NaRuO$_{2}$F$_{2}$ (space group P$\bar{4}$2$_{1}$c, no. 114) | r2SCAN | magnetic moment: 0.00 μB/atom
Ga2TiO4Se (space group I222) | r2SCAN+U+rVV10 | ρ$_{calc}$: 5.15 g/cm^3 | energy relative to the most stable decomposition products: 50 meV atom⁻¹